Simulation summary

zinc-blende GaAs (F-43m), Ti on Ga's site, charge -1, 2 unpaired electrons, no free-carrier scattering, 1e20 defects/cm³, 300 K, relaxation-time approximation
functional: HSE06 (partly with r2SCAN force constants) + T-matrix and Boltzmann transport
remark: the same calculation in r2SCAN missed its lab check on dopants that give free carriers; the defect's scattering is probably a little low; leaves out scattering by the defect's spin or reorientation; from a small supercell, whose images affect the defect strongly
frequency below which phonons carry 50% of the heat: 1.6 THz
cutoff phonon mean free path for 50% accumulation of κ_lat: 140 nm

amorphous In-Ga-Zn oxide (In:Ga:Zn = 2:1:3), O atom (bonded to 1 In, 1 Ga and 2 Zn; 3.26 Å from the defect) at an O vacancy with one H 2.6 Å away (charge -1; as H on metal; the missing O was bonded to 3 In and 1 Zn; the metals nearest to the vacant site are In at 1.8 Å, Zn at 2.3 Å, In at 2.3 Å, In at 2.6 Å and Zn at 2.8 Å)
functional: DFT-r2SCAN
remark: not checked against measurements; a learned potential made the glass; it may ionize in a larger cell; metals trap two of the electrons, and in HSE06 such forms are almost never as stable as charge +1; without the cell's charged background, about 0.2 eV higher per unit of positive charge; with the core hole its sign may differ
O 1s XPS binding energy shift (initial-state approximation) referenced to the mean of all O sites in the defect-free film: -0.12 eV
change in the atom's initial-state O 1s binding energy on introducing the defect: 0.14 eV

non-crystalline In-Ga oxide of metal composition In:Ga = 3:1, In atom (bonded to 6 O; 3.30 Å from the defect) at an O vacancy (charge +2; the missing O was bonded to 3 In and 1 Ga; nearest metals In at 1.9 Å, In at 2.2 Å, Ga at 2.4 Å, In at 2.6 Å and In at 3.3 Å)
functional: LAK on r2SCAN geometries
remark: such values missed their lab check, which had only other elements; a learned potential made the glass
C_Q (e²qQ/h) of ¹¹⁵In: 296 MHz

Si2CN4 (Aea2), Ag substituting for C
functional: r2SCAN with HSE06 band edges
E_ZPL (electron capture, initial charge 0): 3.64 eV
E_rel (e⁻ capture at q = 0): 1.45 eV
FWHM at 300 K of the luminescence from electron capture by a centre of charge 0: 0.74 eV

atomic Rh adsorbed on Rh(211) precovered with 15.0 O per nm², 1.07 nm² cell
functional: rev-vdW-DF2
remark: this method missed its lab check on clean surfaces; the surface itself rearranges; the layer rearranges into a higher form than its reference, and a lower one may exist; the search may have missed a lower arrangement of the layer
ΔE_form vs. Rh(s): 0.27 eV
ΔE_ads relative to the clean surface (positive = weaker adsorption): -0.14 eV

OsAl (Pm-3m), Ga impurity, rich limits set by the pure elements or spontaneous vacancies, ignoring other compounds
functional: PBEsol on r2SCAN geometries
remark: the same calculation in r2SCAN missed its lab check; this route is in doubt
equilibrium E_a for Os-vacancy-assisted diffusion from the ground-state site, Os-rich: 4.52 eV
equilibrium activation energy Q for diffusion via Al vacancies in the Os-rich limit, measured from its lowest-energy site: 5.99 eV
equilibrium activation energy Q for diffusion via Os vacancies in the Al-rich limit, measured from its lowest-energy site: 3.59 eV
equilibrium E_a for Al-vacancy-assisted diffusion from the ground-state site, Al-rich: 7.88 eV

wurtzite GaN (P63mc), Cd on Ga's site next to Si on Ga's site, charge +1, spin 1/2, about C1 symmetry, nucleus: Si with 4 N at 1.74 to 1.80 Å, part of the defect, 3.92 Å from the atom with the most spin
functional: DFT-HSE06
atomic spin population (Voronoi partitioning): -0.001 electrons

hydroxylated monoclinic HfO2(-111) surface (2.3 terminal OH/nm², 2.3 bridging OH/nm²), Si atom (bonded to C and 3 Cl, and to O of the surface) of intact adsorbed SiMeCl3, coverage 0.76 per nm²
functional: r2SCAN+rVV10
remark: at best metastable, as a reacted form is lower
length of the Si–C bond: 1.85 Å
d_min(Si–Cl): 2.14 Å
largest bond length d(Si–Cl): 2.30 Å
Si(adsorbate)-O(surface) bond distance: 1.71 Å
vertical distance above the highest heavy atom of the adsorbate-free surface: 1.5 Å

3R-MoS2, Mn substituting for Mo
functional: DFT-HSE06
remark: a charge may not be stable; this method missed its lab check
lowest stable net charge: -2 e

non-crystalline Ga-Zn oxide of metal composition Ga:Zn = 2:1, Ga atom (bonded to 5 O; 3.95 Å from the defect) at an O vacancy (charge 0; the missing O was bonded to 2 Ga and 1 Zn; nearest metals Ga at 1.4 Å, Zn at 1.7 Å, Ga at 1.8 Å, Zn at 3.3 Å and Ga at 3.5 Å)
functional: HSE06 on r2SCAN geometries
remark: such values missed their lab check; a learned potential made the glass
⁷¹Ga QCC (C_Q): -8.7 MHz

Ta2N (P-31m), V migration by the vacancy mechanism, on Ta's site, paired with a vacancy of Ta
functional: DFT-r2SCAN
remark: not checked against measurements
solute–vacancy binding energy (positive = attractive): 0.16 eV

W (Im-3m), Sc diffusion via vacancies, on W's site, paired with a vacancy of W
functional: PBEsol on r2SCAN geometries
remark: not checked against measurements
migration barrier in all three dimensions: 1.77 eV
E_saddle,max (solute hops) − E_min (solute–vacancy pair): 0.86 eV
solute–vacancy binding energy (positive = attractive): 0.04 eV